aqueous [Mg(H₃SiO₄)(OH)(H₂O)₄] complex, octahedral, singlet, ligand bound by 1 O, protonated at O ×3; ligand, in any protonation state: silicate by ωB97M-V/SMD//B3LYP-D4 with no outer waters -> Wiberg bond index between Mg and the ligand O atom 0.12, WBO(Mg–OH) 0.12, WBI_min(Mg–OH2) 0.07, maximum magnesium–water bond order (Wiberg) 0.09
Zr at the [0001] Σ13 (314̄0) symmetric tilt grain boundary in hcp Ru, solute on the Ru site 0.7 Å away from the interface plane, boundary area of 0.83 nm² per solute atom by DFT-r2SCAN (remark: this method missed its lab check) -> segregation energy from substitutional solution in bulk ruthenium (negative when the solute is bound) -0.65 eV
formation of GeH₂ClSiCl₃ from SiCl₄ and GeH₂ via gas-phase insertion by transition-state theory with Eckart tunneling on PW6B95-D3(BJ)//ωB97X-D3(BJ) (remark: the same calculation in ωB97M-V missed its lab check on rates; may be far slower at low pressure) -> log10(k_∞/cm³ molecule⁻¹ s⁻¹) at 100 °C -14.2, log10(k_∞/cm³ molecule⁻¹ s⁻¹) at 200 °C -14.0, log10(k_∞/cm³ molecule⁻¹ s⁻¹) at 300 °C -13.9, log10(k_∞/cm³ molecule⁻¹ s⁻¹) at 400 °C -13.8
β-Si₃N₄(0001) surface with 6.0 F atoms and 6.0 NH groups per nm², etch step (*N)2SiF2 + HCl(g) → (*N)SiClF2 + *NH (HCl breaking the Si-N back bond; once the site has reacted with 1 HF; the site also has a dative bond to *NH2), supercell cross-section 1.50 nm² by rev-vdW-DF2//r²SCAN+rVV10 (remark: r2SCAN+rVV10 missed its lab check on barriers) -> activation barrier relative to the adsorbed reactants 2.21 eV, transition-state energy relative to the separated reactants 1.90 eV
4H-SiC(0001):H (1 ML H on the top Si layer) after substitution of 9.2 H nm⁻² by Cl, 0.98 nm^2 surface supercell by r²SCAN+rVV10 (remark: a rebuilt layer, which a real surface needn't reach; on the hexagonally stacked one of this polytype's two terraces) -> ⟨q_Bader⟩, added Cl, CN_Si = 1 -0.77 e, d_Cl-Si (avg.), added Cl bound to 1 Si 2.039 Å
hexagonal La₂O₃, Al-Al pair (Al_La–Al_La), charge +1, spin 1/2, about C1 symmetry, nucleus: O with 1 Al at 1.77 Å and 3 La at 2.53 to 2.66 Å, 3.04 Å from the atom with the most spin, mean of 2 alike by DFT-HSE06 -> isotropic part of the ¹⁷O hyperfine tensor -3.44 MHz, anisotropic ¹⁷O hyperfine coupling constant b (A∥ = a + 2b) -5.01 MHz, oxygen-17 quadrupole coupling constant (QCC) -1.32 MHz, nuclear quadrupole coupling asymmetry η 0.55, atomic spin population (Voronoi partitioning) 0.027 electrons, PAW-sphere s spin population of the atom 0.001 electrons
Y/Ta co-substituted Pca2₁ Hf₀.₅Zr₀.₅O₂ (Y on 6.25% of cation sites, Ta on 6.25% of cation sites), (001) thin film, in-plane biaxial strain +2%, one Hf₁₄Zr₁₄Y₂Ta₂O₆₄ quasirandom supercell, homogeneous ferroelectric switching along the polar/spacer layer-exchange path by DFT-PBEsol (remark: the same calculation in r2SCAN+rVV10 missed its lab check; real films switch at far lower fields) -> intrinsic E_c from the steepest slope of the path (forward) 28.7 MV/cm, intrinsic coercive field for backward switching, from the steepest slope of the energy path 26.0 MV/cm
isolated Sb adatom at a close-packed step edge of Au(100) by transition-state theory on PBEsol with r²SCAN+rVV10's prefactor (remark: the same calculation in r2SCAN+rVV10 missed its lab check on barriers) -> jump rate per path parallel to the step at its foot, 25 °C 19000 s⁻¹, jump rate per path parallel to the step at its foot, 100 °C 820000 s⁻¹, jump rate per path parallel to the step at its foot, 250 °C 6e+07 s⁻¹, jump rate per path parallel to the step at its foot, 400 °C 6.5e+08 s⁻¹
the aqueous equilibrium [MoOF(OH)2(H2O)2] ⇌ [MoOF(OH)3(H2O)]⁻ + H⁺ by LC-ωPBE-D3(BJ)/SMD//B3LYP-D4 with no outer waters and a literature proton hydration energy (remark: the same calculation in ωB97M-V/SMD missed its lab check; the method's mean absolute error on like measurements is 4.1 log units) -> pKa (25 °C) 4.8
the reaction AlCl3F* → AlCl2F* + Cl* on Al-terminated D023-ZrAl3(110) by optB88-vdW//rev-vdW-DF2 (remark: the same calculation in rev-vdW-DF2 missed its lab check; no saddle, as the path falls straight to the products; the top lies below the separated reactants or products) -> activation energy along the proposed path, from the adsorbed reactant -0.09 eV
gas-phase dissociative ionization e⁻ + CoCp(chd) → CoCp + chd⁺ + 2 e⁻, chd: 1,3-cyclohexadiene by ωB97M-V//ωB97X-D3(BJ) (remark: not checked against measurements) -> thermodynamic threshold (T = 0 K) 10.13 eV
the reaction Al(CH3CH(CH2)CH3)Cl2* → Al(CH3CH(CH2)CH3)Cl* + Cl* on Al-terminated Ni2Al3(10-11) by harmonic transition-state theory on optB88-vdW//rev-vdW-DF2 (remark: the same calculation in rev-vdW-DF2 missed its lab check on barriers) -> log10 of the forward rate coefficient in s⁻¹ at 200 °C 9.0, log10 of the forward rate coefficient in s⁻¹ at 300 °C 9.7, log10 of the forward rate coefficient in s⁻¹ at 400 °C 10.2, common logarithm of the rate constant of the back reaction in s⁻¹ per site, at 300 °C and unit coverages 11.0, log₁₀ of the surface reaction probability per collision from the gas phase at 300 °C 0.0
unpassivated θ-TaN(0001), Ta-terminated, ordered monolayer of the phosphonic acid C10H6F17O3P (R-PO(OH)2 → RPO3H* + ½ H2, R = 1H,1H,2H,2H-perfluorodecyl), molecular coverage 3.36 nm⁻², 1 per periodic cell by BEEF-vdW on rev-vdW-DF2 geometries (remark: not checked against measurements; the uncoated surface has a lower, rebuilt form; a packing that reacted further is lower, so the layer may not last) -> ΔE_rxn per molecule (vs uncoated surface + gas, negative if favourable) -3.20 eV
C [Fd3̄m], Mg interstitial defect, charge state -2 by r²SCAN + T-matrix (remark: not checked against measurements) -> frequency of the lowest phonon-scattering resonance, sharp or broad, determined from scattering phase shifts 8.2 THz
amorphous oxide with a metal composition of In:Ga:Zn = 1:3:2, O atom (bonded to 3 Ga; 2.80 Å from the defect) at an O vacancy (charge 0; the missing O was bonded to 2 Ga and 1 Zn; nearest metals Ga at 1.7 Å, Ga at 1.7 Å, Zn at 2.8 Å, Ga at 3.2 Å and Ga at 3.3 Å) by LAK on r²SCAN geometries (remark: such values missed their lab check; a learned potential made the glass) -> ¹⁷O NMR quadrupolar coupling parameter C_Q 5.34 MHz
InP [F-43m], C on In's site at the P core of the 90° Shockley partial, Burgers vector 1/6⟨112⟩, line along ⟨110⟩, glide plane (111), core structure: glide set, with the double-period reconstruction, one defect per 16.7 Å of line by HSE06 on r²SCAN geometries (remark: the same calculation in r2SCAN missed its lab check in Si) -> dislocation binding energy with the Fermi level at the middle of the band gap, positive if attractive, defect charge +1 in the bulk and 0 at the dislocation core 0.84 eV, binding energy to the dislocation in charge state +1 (positive = attractive) 0.66 eV, binding energy to the dislocation in charge state 0 (positive = attractive) 1.23 eV, binding energy to the dislocation in charge state -1 (positive = attractive) 1.77 eV